Calculated properties

## SnV3O8 (Cm, No. 8), Mössbauer signal from 119Sn nuclei
r²SCAN results
isomer shift against CaSnO3 or SnO2 (Sn): 0.07 mm/s
quadrupole splitting (Sn): -0.78 mm/s
field gradient Vzz (Sn): 9.34 ×10²¹ V/m²
field gradient's asymmetry (Sn): 0.25

## Sn3PS4F3 (R3), 119Sn Mössbauer spectrum
r²SCAN results
isomer shift against CaSnO3 or SnO2 (Sn): 3.49 mm/s
quadrupole splitting (Sn): 1.69 mm/s
field gradient Vzz (Sn): -20.3 ×10²¹ V/m²
field gradient's asymmetry (Sn): 0.22

## Rb2Sn2S5 (C2/c, No. 15), Mössbauer signal from 119Sn nuclei
r2SCAN+rVV10 results
isomer shift against CaSnO3 or SnO2 (Sn): 1.24 mm/s
quadrupole splitting (Sn): 0.52 mm/s
field gradient Vzz (Sn): -6.20 ×10²¹ V/m²
field gradient's asymmetry (Sn): 0.30

## Ag6AuSn (Pmm2), 119Sn Mössbauer spectrum
r²SCAN results
isomer shift against CaSnO3 or SnO2 (Sn): 2.05 mm/s
quadrupole splitting (Sn): -0.04 mm/s

## PuSn2Sb (P4/mmm, No. 123), Mössbauer signal from 119Sn nuclei
r2SCAN+rVV10 results
isomer shift against CaSnO3 or SnO2 (Sn): 2.44 mm/s

## La2SnBi6 (C2/m), 119Sn Mössbauer spectrum
r2SCAN+rVV10 results
isomer shift against CaSnO3 or SnO2 (Sn): 2.66 mm/s
quadrupole splitting (Sn): -2.09 mm/s
field gradient Vzz (Sn): 25.0 ×10²¹ V/m²
field gradient's asymmetry (Sn): 0.25

## CoSn2Br6 (C2/c, No. 15), Mössbauer signal from 119Sn nuclei
r2SCAN+rVV10 results
isomer shift against CaSnO3 or SnO2 (Sn): 3.80 mm/s
quadrupole splitting (Sn): 0.70 mm/s
field gradient Vzz (Sn): -8.48 ×10²¹ V/m²
field gradient's asymmetry (Sn): 0.09

## Ba3In2Sn2 (Immm, No. 71), Mössbauer signal from 119Sn nuclei
r²SCAN results
isomer shift against CaSnO3 or SnO2 (Sn): 1.97 mm/s
quadrupole splitting (Sn): 0.92 mm/s
field gradient Vzz (Sn): -10.4 ×10²¹ V/m²
field gradient's asymmetry (Sn): 0.60

## Hf3Ti2Sn (Cmmm, No. 65), Mössbauer signal from 119Sn nuclei
r²SCAN results
isomer shift against CaSnO3 or SnO2 (Sn): 1.48 mm/s
quadrupole splitting (Sn): 0.48 mm/s
field gradient Vzz (Sn): -5.18 ×10²¹ V/m²
field gradient's asymmetry (Sn): 0.88

## Sr2Zn3Al4Sn (P-4m2, No. 115), Mössbauer signal from 119Sn nuclei
r²SCAN results
isomer shift against CaSnO3 or SnO2 (Sn): 1.88 mm/s
quadrupole splitting (Sn): 0.86 mm/s
field gradient Vzz (Sn): -10.4 ×10²¹ V/m²
field gradient's asymmetry (Sn): 0.00

## Y3Cu4Sn2Si2 (Immm), 119Sn Mössbauer spectrum
r²SCAN results
isomer shift against CaSnO3 or SnO2 (Sn): 1.63 mm/s
quadrupole splitting (Sn): -0.95 mm/s
field gradient Vzz (Sn): 10.9 ×10²¹ V/m²
field gradient's asymmetry (Sn): 0.59

## MnIn2SnI6 (R3), 119Sn Mössbauer spectrum
r2SCAN+rVV10 results
isomer shift against CaSnO3 or SnO2 (Sn): 3.98 mm/s
quadrupole splitting (Sn): -0.07 mm/s
field gradient Vzz (Sn): 0.80 ×10²¹ V/m²
field gradient's asymmetry (Sn): 0.26

## Cu8Sn (I4/mmm, No. 139), Mössbauer signal from 119Sn nuclei
r²SCAN results
isomer shift against CaSnO3 or SnO2 (Sn): 1.60 mm/s
quadrupole splitting (Sn): -0.02 mm/s

## Ru3Al2Sn (P4/mmm, No. 123), Mössbauer signal from 119Sn nuclei
r²SCAN results
isomer shift against CaSnO3 or SnO2 (Sn): 1.09 mm/s
quadrupole splitting (Sn): 0.16 mm/s
field gradient Vzz (Sn): -1.97 ×10²¹ V/m²
field gradient's asymmetry (Sn): 0.00

## Ba3Rh3Sn (Cmcm, No. 63), Mössbauer signal from 119Sn nuclei
r²SCAN results
isomer shift against CaSnO3 or SnO2 (Sn): 1.81 mm/s
quadrupole splitting (Sn): -1.20 mm/s
field gradient Vzz (Sn): 14.3 ×10²¹ V/m²
field gradient's asymmetry (Sn): 0.33

## NiSnSe4 (C2/m), 119Sn Mössbauer spectrum
r2SCAN+rVV10 results
isomer shift against CaSnO3 or SnO2 (Sn): 1.51 mm/s
quadrupole splitting (Sn): 0.21 mm/s
field gradient Vzz (Sn): -2.54 ×10²¹ V/m²
field gradient's asymmetry (Sn): 0.32

## MgSn (R-3m), 119Sn Mössbauer spectrum
r²SCAN results
isomer shift against CaSnO3 or SnO2 (Sn): 2.36 mm/s
quadrupole splitting (Sn): 2.17 mm/s
field gradient Vzz (Sn): -26.1 ×10²¹ V/m²
field gradient's asymmetry (Sn): 0.00

## Ca2Sn2Bi (P4/mbm), 119Sn Mössbauer spectrum
r2SCAN+rVV10 results
isomer shift against CaSnO3 or SnO2 (Sn): 2.13 mm/s
quadrupole splitting (Sn): 1.28 mm/s
field gradient Vzz (Sn): -15.4 ×10²¹ V/m²
field gradient's asymmetry (Sn): 0.09

## La3Sc2Sn3 (P63/mcm, No. 193), Mössbauer signal from 119Sn nuclei
r²SCAN results
isomer shift against CaSnO3 or SnO2 (Sn): 1.86 mm/s
quadrupole splitting (Sn): 0.88 mm/s
field gradient Vzz (Sn): -9.98 ×10²¹ V/m²
field gradient's asymmetry (Sn): 0.65

## CaSn2F6 (C2/c, No. 15), Mössbauer signal from 119Sn nuclei
r²SCAN results
isomer shift against CaSnO3 or SnO2 (Sn): 3.30 mm/s
quadrupole splitting (Sn): 1.60 mm/s
field gradient Vzz (Sn): -19.0 ×10²¹ V/m²
field gradient's asymmetry (Sn): 0.27

## Y4Au3Sn (Pmm2, No. 25), Mössbauer signal from 119Sn nuclei
r²SCAN results
isomer shift against CaSnO3 or SnO2 (Sn): 1.84 mm/s
quadrupole splitting (Sn): 0.06 mm/s
field gradient Vzz (Sn): -0.74 ×10²¹ V/m²
field gradient's asymmetry (Sn): 0.56

## In2GaSnSe6 (C2/c, No. 15), Mössbauer signal from 119Sn nuclei
r2SCAN+rVV10 results
isomer shift against CaSnO3 or SnO2 (Sn): 2.95 mm/s
quadrupole splitting (Sn): 0.33 mm/s
field gradient Vzz (Sn): -3.84 ×10²¹ V/m²
field gradient's asymmetry (Sn): 0.44

## Hf3Sn (I4/mmm), 119Sn Mössbauer spectrum
r²SCAN results
isomer shift against CaSnO3 or SnO2 (Sn): 1.42 mm/s
quadrupole splitting (Sn): -0.14 mm/s
field gradient Vzz (Sn): 1.69 ×10²¹ V/m²
field gradient's asymmetry (Sn): 0.00

## MgFeSnF6 (C2), 119Sn Mössbauer spectrum
r²SCAN results
isomer shift against CaSnO3 or SnO2 (Sn): 4.50 mm/s
quadrupole splitting (Sn): -0.12 mm/s
field gradient Vzz (Sn): 1.46 ×10²¹ V/m²
field gradient's asymmetry (Sn): 0.38